Rh in Fm$\bar{3}$m, adsorbed H* on the (111) facet, step-bound H* with 2 edge-row and 1 foot-row Rh as bonded neighbors, 1 H* per 8.0 Å of close-packed B step (triangular microfacet), unreconstructed vicinal (332), 12.3 Å terraces
functional: GGA-PBEsol
height above the unrelaxed step edge: -0.28 Å
offset from the unrelaxed step edge towards the lower terrace: 1.07 Å
shortest H-Rh distance: 1.83 Å

Cr at the coincidence interface of Cu(111) with N-terminated WC-type TaN(0001), one solute atom per 0.66 nm², matched at 4:3 surface cells, rotated by 30°, TaN strained by -0.6% and -0.6%
functional: r2SCAN meta-GGA
remark: not checked against measurements; an idealized interface, with no sites tried inside the TaN; the two sides sheared, so it depends on the coverage; the fracture surfaces are metastable
free-surface segregation energy from a substitutional site in bulk Cu (negative if bound) (solute on the Cu fracture surface): 0.00 eV

V in Im$\bar{3}$m, one boron atom captured by a single vacancy, B neighboring 14 V, incl. vacancy formation, μ_B from B$_2$H$_6$ with H$_2$ as product
functional: r²SCAN+rVV10 on rescaled r²SCAN geometries
remark: not checked against measurements; run without spin, though r2SCAN would give the crystal moments
solution energy (without zero-point energy): 0.33 eV
solution energy (with zero-point energy from r2SCAN): -0.06 eV

corundum (Al$_2$O$_3$), W$_{\mathrm{i}}$, charge +2, spin 1, about S6 symmetry, nucleus: Al with 6 O at 1.81 to 2.00 Å, 2.89 Å from the atom with the most spin, mean of 6 alike
functional: DD-PBE0 on HSE06 geometries
quadrupole coupling eQVzz/h of ²⁷Al: -2.83 MHz
net spin on the atom (in its Voronoi cell): 0.005 electrons

monoclinic HfO$_2$, W$_{\mathrm{i}}$, total magnetic moment 0 μB for q = +2 and 1 μB for q = +1
functional: r2SCAN meta-GGA
remark: such values missed their lab check
relaxation energy (charge +2, from the geometry of charge +1): 1.23 eV
Huang Rhys factor (charge +2, from the geometry of charge +1): 48
effective phonon energy (charge +2, along the +2/+1 configuration coordinate): 21 meV
relaxation energy (charge +1, from the geometry of charge +2): 1.28 eV
Huang Rhys factor (charge +1, from the geometry of charge +2): 60
effective phonon energy (charge +1, along the +2/+1 configuration coordinate): 18 meV

one additional Cl atom incorporated in an amorphous W$_2$C matrix, in one cell, at the most stable site, with nearby atoms W 2.36, W 2.36, W 2.44, W 2.50, C 2.63, W 2.88 Å away, without zero-point energy
functional: r2SCAN meta-GGA
remark: not checked against measurements; a site's energy may be too low, if the glass itself settled; a most stable site has a host atom moved to another place, and a lower one may have been missed; a learned potential made the glass
solution energy at the most stable site (per atom, from Cl2 gas): 1.24 eV

NH$_2$* → NH* + H* on Ru/Si-terminated CsCl-type RuSi(110) with 14.4 Si/nm² preadsorbed, supercell area of 0.97 nm²
functional: r²SCAN+rVV10//rev-vdW-DF2
remark: not checked against measurements; the surface itself rearranges
reaction energy (each species adsorbed separately): -0.38 eV

interstitial O near the Si$_4$O$_5$N$_2$/Si(001) interface, 2.7 Å from interface 1 on the a-Si$_4$O$_5$N$_2$ side, q = 0: 1 N + 1 Si neighbours, q = -2: 2 Si neighbours
functional: TASK
remark: one site in one model; not converged with the cell's size; the same calculation in HSE06 missed its lab check
effective correlation energy U (charge -1): 0.55 eV

Cu at the Σ5 symmetric tilt GB in bcc W with boundary plane (210) and tilt axis [001], solute in place of W, solute density per area 1.11 nm⁻²
functional: PBEsol + Landauer transport
remark: the same calculation in r2SCAN missed its lab check on pure metals' clean boundaries; may not be converged
specific resistance added to the clean boundary's: 0 fΩ m²
specific resistance: 1.33 fΩ m²
mean electron reflection probability: 55.4 %
Landauer conductance per area: 0.4167 ×10¹⁵ S/m²

non-crystalline In–Ga–Zn oxide with [In]:[Ga]:[Zn] = 5:1:6, O atom (bonded to 4 In; 2.54 Å from the defect) at an O vacancy holding two H (charge +2; as one H on metal and a hydroxyl; the missing O was bonded to 1 In and 2 Zn; nearest metals Zn at 1.9 Å, Zn at 2.0 Å, In at 2.2 Å, Zn at 2.7 Å and Zn at 3.1 Å)
functional: r2SCAN meta-GGA
remark: such values missed their lab check; a learned potential made the glass
quadrupole coupling C_Q of ¹⁷O: -1.97 MHz
field-gradient asymmetry η: 0.18

adsorbate-free Ru(0001), F atom (bonded to Ti, and to Ru of the surface; F-Ti 1.91 Å, F-surface Ru 2.13 Å) of intact adsorbed TiF4, surface coverage 0.99 nm⁻²
functional: PBEsol ΔSCF on r²SCAN+rVV10 geometries
remark: its lab check passed, but had no case like this
core-level F 1s binding energy (from the Fermi level, calibrated to one measured line): 684.15 eV

(0001) surface of β-Si$_3$N$_4$ terminated by NH$_2$ (6.0 nm⁻²) and NH (6.0 nm⁻²), etch step (*N)2(*NH)SiCl + H2O(g) → (*N)2(*NH)Si(OH) + HCl(g) (H2O replacing Cl), cell area 1.50 nm²
functional: r²SCAN+rVV10
remark: the saddle may be that of another motion; charges from the smooth valence density
Bader charge of the reacting Si atom at the transition state: 2.95 e
Bader charge of the reacting Cl atom at the transition state: -0.78 e
Bader charge of the reacting O atom at the transition state: -1.32 e
Bader charge of the reacting H atom at the transition state: 0.65 e